First-principles data

1. monoclinic HfO2 (P21/c), Al on Hf's site next to interstitial Cu, charge -1, spin 1/2, about C1 symmetry, nucleus: O with 1 Al at 1.89 Å, 1 Cu at 1.95 Å and 2 Hf at 2.12 to 2.16 Å, 1.95 Å from the atom with the most spin: DD-PBE0 on HSE06 geometries (remark: this charge is never the stable one) a_iso(¹⁷O) -23.1 MHz, A_dip(¹⁷O) (A∥ = A_iso + 2A_dip) -10.5 MHz, spin density integrated over the atom's Voronoi cell 0.064 electrons
2. HZO (No. 7), (F_O–F_O) defect complex, polar orthorhombic phase, Hf and Zr in alternate (001) planes, charge +1, spin 1/2, on the O site with 1 Hf and 2 Zr at a mean 2.11 Å and the O site with 2 Hf and 1 Zr at a mean 2.11 Å, about C1 symmetry, nucleus: O with 2 Zr at 2.13 to 2.14 Å and 2 Hf at 2.13 to 2.28 Å, 2.13 Å from the atom with the most spin: PBEsol on HSE06 geometries (remark: this charge is never the stable one) a_iso(¹⁷O) -0.58 MHz, A_dip(¹⁷O) (A∥ = A_iso + 2A_dip) -5.10 MHz, ¹⁷O quadrupole coupling constant 0.90 MHz, spin density integrated over the atom's Voronoi cell 0.061 electrons
3. magnesium oxide, (N_O–N_O) defect complex, charge +1, spin 1/2, about D2h symmetry, nucleus: O with 6 Mg at 2.05 to 2.19 Å, 2.78 Å from the atom with the most spin, mean of 4 alike: PBEsol on HSE06 geometries (remark: this charge is never the stable one) a_iso(¹⁷O) 2.13 MHz, A_dip(¹⁷O) (A∥ = A_iso + 2A_dip) -2.08 MHz, spin density integrated over the atom's Voronoi cell 0.012 electrons
4. rutile germanium dioxide (No. 136), (Al_Ge–Al_Ge) defect complex, charge -1, spin 1/2, about Cs symmetry, nucleus: O with 2 Ge at 1.85 to 1.88 Å and 1 Al at 1.88 Å, 2.65 Å from the atom with the most spin, mean of 2 alike: DD-PBE0 on HSE06 geometries a_iso(¹⁷O) -3.05 MHz, A_dip(¹⁷O) (A∥ = A_iso + 2A_dip) -4.37 MHz, ¹⁷O quadrupole coupling constant 6.33 MHz, spin density integrated over the atom's Voronoi cell 0.022 electrons
5. alpha-Al2O3 (R-3c), Be on Al's site, charge +2, spin 3/2, about C3 symmetry, nucleus: O with 1 Be at 1.58 Å and 3 Al at 1.88 to 2.05 Å, 2.76 Å from the atom with the most spin, mean of 3 alike: DD-PBE0 on HSE06 geometries a_iso(¹⁷O) -1.72 MHz, A_dip(¹⁷O) (A∥ = A_iso + 2A_dip) -1.75 MHz, ¹⁷O quadrupole coupling constant 1.70 MHz, spin density integrated over the atom's Voronoi cell 0.031 electrons
6. β-gallium oxide, (Li_Ga–Hf_Ga) defect complex, charge 0, spin 1/2, on the Ga site with 6 O at a mean 2.00 Å and the Ga site with 6 O at a mean 2.00 Å, about C1 symmetry, nucleus: O with 2 Ga at 1.80 to 1.81 Å and 1 Li at 1.98 Å, 2.91 Å from the atom with the most spin: hybrid DFT (HSE06) a_iso(¹⁷O) -8.72 MHz, A_dip(¹⁷O) (A∥ = A_iso + 2A_dip) -5.95 MHz, ¹⁷O quadrupole coupling constant 5.77 MHz, quadrupolar asymmetry parameter ηQ 0.55, spin density integrated over the atom's Voronoi cell 0.033 electrons, s-orbital spin population in the atom's PAW sphere 0.001 electrons
7. m-zirconia, (Y_Zr–Ta_Zr) defect complex, charge +1, spin 1/2, about C1 symmetry, nucleus: O with 2 Zr at 2.17 to 2.19 Å and 1 Y at 2.36 Å, with the most spin: hybrid DFT (HSE06) a_iso(¹⁷O) -43.1 MHz, A_dip(¹⁷O) (A∥ = A_iso + 2A_dip) -122 MHz, ¹⁷O quadrupole coupling constant -14.8 MHz, quadrupolar asymmetry parameter ηQ 0.26, spin density integrated over the atom's Voronoi cell 0.830 electrons, s-orbital spin population in the atom's PAW sphere 0.011 electrons
8. alpha-quartz silica (No. 154), (Zr_Si–Zr_Si) defect complex, charge +1, spin 1/2, about C1 symmetry, nucleus: O with 2 Zr at 2.10 to 2.17 Å, with the most spin: r²SCAN on HSE06 geometries (remark: in a test radical the isotropic part was over 25% off the all-electron value) a_iso(¹⁷O) -89.7 MHz, A_dip(¹⁷O) (A∥ = A_iso + 2A_dip) -123 MHz
9. anatase TiO2 (I41/amd), Cr on Ti's site, charge +2, spin 1, about Cs symmetry, nucleus: O with 1 Cr at 1.78 Å and 2 Ti at 2.02 Å, 1.78 Å from the atom with the most spin: hybrid DFT (HSE06) (remark: a lower, rearranged state exists; the ground state is unsure) a_iso(¹⁷O) 2.58 MHz, A_dip(¹⁷O) (A∥ = A_iso + 2A_dip) -4.08 MHz, ¹⁷O quadrupole coupling constant -2.28 MHz, quadrupolar asymmetry parameter ηQ 0.07, spin density integrated over the atom's Voronoi cell -0.033 electrons, s-orbital spin population in the atom's PAW sphere -0.001 electrons
10. tetragonal rutile tin dioxide, Au_Sn, charge 0, spin 1/2, about C2h symmetry, nucleus: O with 2 Sn at 2.01 to 2.02 Å and 1 Au at 2.20 Å, 2.2 Å from the atom with the most spin, mean of 2 alike: r²SCAN on HSE06 geometries (remark: in a test radical the isotropic part was over 25% off the all-electron value) a_iso(¹⁷O) -110 MHz, A_dip(¹⁷O) (A∥ = A_iso + 2A_dip) -34.3 MHz
11. tetragonal hafnium silicate (No. 141), (Va_O–Y_Hf) defect complex, charge 0, spin 1/2, about Cs symmetry, nucleus: O with 1 Si at 1.62 Å and 2 Hf at 2.22 to 2.24 Å, 1.62 Å from the atom with the most spin: r²SCAN on HSE06 geometries (remark: this charge is never the stable one; in a test radical the isotropic part was over 25% off the all-electron value) a_iso(¹⁷O) -60.5 MHz, A_dip(¹⁷O) (A∥ = A_iso + 2A_dip) -14.4 MHz
12. Si2N2O (Cmc21), Sc on Si's site, charge +1, spin 1, about C1 symmetry, nucleus: O with 2 Si at 1.61 to 1.64 Å, 2.64 Å from the atom with the most spin: PBEsol on HSE06 geometries a_iso(¹⁷O) -4.25 MHz, A_dip(¹⁷O) (A∥ = A_iso + 2A_dip) -2.46 MHz, ¹⁷O quadrupole coupling constant -4.74 MHz, spin density integrated over the atom's Voronoi cell 0.030 electrons